Al2Pt3Pd2 [C2/m, monoclinic] was studied in r2SCAN, where its Pd 4d partial density of states at the Fermi level per eV per Pd atom equals 0.33, its Pt 5d partial density of states at the Fermi level per eV per Pt atom equals 0.49 and its Al 3p partial density of states at the Fermi level per eV per Al atom equals 0.31.
SrGe2O5 [P-1, triclinic] was studied in r²SCAN + spin-orbit coupling, where its spin-splitting energy ΔE (VB) equals 0.00 meV, its spin-splitting parameter α of the valence band equals 0.00 eV Å, its spin-splitting energy ΔE (CB) equals 0.00 meV and its CB spin-splitting coefficient α equals 0.00 eV Å.
HfCu2Zn10 [Fmmm] was studied in r2SCAN, where its average Bader volume per Hf atom equals 16.1 Å3, its average Bader volume per Cu atom equals 12.8 Å3 and its average Bader volume per Zn atom equals 14.1 Å3.
Zr3Co2 [Immm] was studied in r2SCAN, where its V_zz(Co) equals -2.16 ×10²¹ V/m², its cobalt electric field gradient (EFG) asymmetry parameter equals 0.26, its Co NQCC (absolute value) equals 22.0 MHz and its highest pure quadrupole resonance frequency of cobalt equals 4.67 MHz.
Sr6Ba5 [Immm, orthorhombic] was studied in r2SCAN, where its density ρ equals 2.90 g/cm3.
CrCo2O5 [C2/c, monoclinic] was studied in r²SCAN+U (remark: Some of its fitted couplings may be false, so none of these values can be relied on), where its mean Cr spin magnetic moment including the spin polarization it induces equals 2 μ_B.
Within r2SCAN, NiCoSb4 [P2/m, monoclinic] is found to have a mean atomic volume of 20.7 Å3/atom.
C14H12CuN8S2 [C2/c, monoclinic] was studied in r²SCAN+rVV10, where its mean atomic volume equals 10.6 Å3/atom.
MoV2Te6 [C2/m, monoclinic] was studied in r²SCAN+rVV10, where its average Bader volume per V atom equals 11.1 Å3, its average Bader volume per Mo atom equals 16.3 Å3 and its average Bader volume per Te atom equals 32.4 Å3.
PuSr2TlBr8 [P2/m, monoclinic] was studied in HSE06, where its computed energy gap equals 2.86 eV.
Within r²SCAN+rVV10, C24H30Ho2O18P6 [P-1] is found to have a bulk-to-shear modulus ratio of 2.04, a longitudinal speed of sound of 3.69 km s⁻¹, a speed of sound (transverse waves) of 2.01 km s⁻¹, a Debye sound velocity v_D of 2.24 km s⁻¹, a Debye temperature T_D of 309 K and a κ_min of 0.92 W m-1 K-1.
C13H12Br2N4OPb [P-1, triclinic] was studied in r²SCAN+rVV10, where its effective mass of electrons at an angle of 2° to [1−11] equals 1.4 m₀, its effective mass of electrons at an angle of 17° to [1−1−1] equals 5.3 m₀ and its effective mass of electrons at an angle of 23° to [110] equals 20 m₀.
ScCsGe2Br8 [P-3, trigonal] was studied in r²SCAN+rVV10, where its average Bader volume per Cs atom equals 39.0 Å3, its average Bader volume per Sc atom equals 10.3 Å3, its average Bader volume per Ge atom equals 20.6 Å3 and its average Bader volume per Br atom equals 36.9 Å3.
Within r2SCAN, Zr5ZnAs3 [P63/mcm] is found to have a width of the photon-energy range with hyperbolic dispersion of 0.00 eV and a ⟨ε_2^inter⟩ (800–2500 nm) of 43.
Within r²SCAN+U, WRb3Cl2F6 [P-3m1, trigonal] is found to have a V_zz(Rb) of 3.34 ×10²¹ V/m², a rubidium electric field gradient (EFG) asymmetry parameter of 0.38, a Rb NQCC (absolute value) of 10.8 MHz, a highest pure quadrupole resonance frequency of rubidium of 5.53 MHz, a V_zz(W) of -27.6 ×10²¹ V/m² and a tungsten electric field gradient (EFG) asymmetry parameter of 0.01.
GaZn3Au4La2 [P-4m2, tetragonal] was studied in r2SCAN, where its mean atomic volume equals 20.7 Å3/atom.
Cr5Te4Se4 [C2/m, monoclinic] was studied in r2SCAN, where its d_NN(Cr–Se) equals 2.56 Å and its d_NN(Cr–Te) equals 2.65 Å.
AuSb2H4F16 [P-1] was studied in r²SCAN+rVV10, where its m*_DOS (electrons) equals 11 m₀, its effective density of states at the conduction band edge at 300 K equals 9.4e+20 cm^-3, its separation between the lowest conduction band and the next one of the same spin equals 2.05 eV, its exchange splitting between the conduction band minima of the two spin channels equals 1.98 eV, its hole effective mass equals 26 m₀ and its hole DOS mass m_dh equals 11 m₀.
Al2Mn2Ca4O11 [Fmmm, orthorhombic] was studied in r²SCAN+U, where its m*_DOS (electrons) equals 1.6 m₀, its effective density of states at the conduction band edge at 300 K equals 5.2e+19 cm^-3, its separation between the lowest conduction band and the next one of the same spin equals 0.00 eV, its hole effective mass equals 1.5 m₀, its hole DOS mass m_dh equals 2.0 m₀ and its N_V (300 K) equals 7e+19 cm^-3.
Within r2SCAN, Hf3TaFe8 [R3m] is found to have a V_zz(Ta) of -1.42 ×10²¹ V/m², a tantalum electric field gradient (EFG) asymmetry parameter of 0.00, a Ta NQCC (absolute value) of 108 MHz and a highest pure quadrupole resonance frequency of tantalum of 23.2 MHz.
lanthanum lutetium oxide [R-3c, rhombohedral] was studied in r²SCAN + spin-orbit coupling, where its spin-splitting energy ΔE (VB) equals 0.00 meV, its spin-splitting parameter α of the valence band equals 0.00 eV Å, its spin-splitting energy ΔE (CB) equals 0.00 meV and its CB spin-splitting coefficient α equals 0.00 eV Å.
potassium metaantimonate [Fd-3m, cubic] was studied in r2SCAN, where its electron occupation of the 3p subshell per potassium atom equals 6.0, its potassium 3p band centre (filled states only, valence band top at zero) equals -11.50 eV, its electron occupation of the 5s subshell per antimony atom equals 0.7, its antimony 5s band centre (filled states only, valence band top at zero) equals -7.94 eV, its electron occupation of the 5p subshell per antimony atom equals 1.1 and its antimony 5p band centre (filled states only, valence band top at zero) equals -4.39 eV.
Within r2SCAN, VTi3N4 [Cmmm, orthorhombic] is found to have an electronic density of states at the Fermi level N(E_F) of 0.32 per eV per atom.
Within r²SCAN+U, HfFe2Ba3O8 [P-3m1, trigonal] is found to have a maximum local spin magnetic moment μ_spin within a sphere of 3.63 μ_B.